Simulation summary

According to DFT (PBE), chalcopyrite lithium aluminum telluride (remark: doubtful) has a CBM effective mass of 0.44 mₑ.
At the WC level, calcite calcium carbonate (remark: doubtful) shows a CBM effective mass of 2.20 mₑ.
At the DFT (PBE) level, ScLa2AlO6 (#146) shows a CBM effective mass of 1.05 mₑ.
At the r2SCAN+rVV10 level, a sheet of AgBP2S6 (+1.5% biaxial strain in its plane) shows a CBM effective mass of 0.66 mₑ.
According to PBE+D2, Mo2Se3Te (P3m1) (+1.2% biaxial strain in the (0001) plane) (remark: doubtful) has a CBM effective mass of 0.57 mₑ.
At the GLLB-SC level, Sn2Ge2Se3Te (#6) (+1.6% uniaxial strain along [010]) shows a CBM effective mass of 0.21 mₑ.
According to vdW-DF, LiNbCl6 (lithium hexachloroniobate) (#148) (-2.4% uniaxial strain along [0001]) has a CBM effective mass of 1.85 mₑ.
According to DFT-LDA, BiAl3O6 (#146) has a CBM effective mass of 0.58 mₑ.
At the WC level, KYHf2O6 (P4/mmm) shows a CBM effective mass of 0.49 mₑ.
At the PBE+D3(BJ) level, InAl3O6 (#8) shows a CBM effective mass of 0.34 mₑ.
According to DFT (PBE), MgZn5O6 (#146) (-2% biaxial strain in the (0001) plane) has a CBM effective mass of 0.20 mₑ.
At the DFT (PBE) level, Ag2TaNbO6 (#146) (+3.6% biaxial strain in the (0001) plane, other dimensions held) shows a CBM effective mass of 0.89 mₑ.
According to AM05, InAl5Sb6 (#157) (+2.4% biaxial strain in the (10-10) plane) has a CBM effective mass of 0.06 mₑ.
According to revPBE, Sn2HfTiO6 (Amm2) (+1.2% uniaxial strain along [001]) has a CBM effective mass of 1.02 mₑ.
According to DFT-LDA, Mo2S2SeTe (#156) (-1.2% biaxial strain in the (0001) plane) has a CBM effective mass of 0.61 mₑ.
At the DFT (PBE) level, Ge3CO8 (C2) shows a CBM effective mass of 0.50 mₑ.
According to DFT (PBE), Cd5Se4Te (#119) has a CBM effective mass of 0.05 mₑ.
At the WC level, wurtzite zinc selenide (+1.5% biaxial strain in the (0001) plane) shows a CBM effective mass of 0.08 mₑ. Experiment gives unstrained ZnSe (zincblende, F-43m) an electron mass of 0.14 m_e (300 K).
At the GFN1-xTB (tight binding) level, ZrSi5N8 (#82) (+1.5% biaxial strain in the (001) plane, other dimensions held) shows a CBM effective mass of 4.60 mₑ.
At the r2SCAN meta-GGA level, ZnSO4 (zinc sulfate) (#216) shows a CBM effective mass of 0.52 mₑ.
At the DFT (PBE) level, MgSiO3 (magnesium metasilicate) (#12) (+1.5% biaxial strain in the (001) plane) shows a CBM effective mass of 0.43 mₑ.
According to PBE+D3(BJ), InGaSe2 (#160) has a CBM effective mass of 0.07 mₑ.
According to DFT (PBE), GaScSi2O7 (#5) has a CBM effective mass of 0.62 mₑ.
According to DFT-LDA, Ca3SnI8 (#156) (-0.5% biaxial strain in the (0001) plane) has a CBM effective mass of 0.36 mₑ.
According to DFT-LDA, a freestanding sheet of AuBr (gold(I) bromide) has a CBM effective mass of 1.78 mₑ.
At the DFT-LDA level, SnSiC2 (P63mc) shows a CBM effective mass of 0.32 mₑ.
According to DFT (PBE), Mg2SnTiO6 (P4/mmm) has a CBM effective mass of 0.28 mₑ.
According to r2SCAN meta-GGA, SnHfO4 (P-421m) (-1.5% uniaxial strain along [110]) has a CBM effective mass of 0.44 mₑ.
According to r2SCAN meta-GGA, cubic perovskite rubidium lead iodide has a CBM effective mass of 0.18 mₑ.
At the r2SCAN meta-GGA level, Tl2Y2S3O (Pm) shows a CBM effective mass of 0.65 mₑ.
At the r2SCAN meta-GGA level, Y2GeSiO7 (Cm) shows a CBM effective mass of 0.49 mₑ.
According to r2SCAN meta-GGA, Na2Mg2CS (#99) (+1.5% biaxial strain in the (001) plane, other dimensions held) has a CBM effective mass of 0.21 mₑ.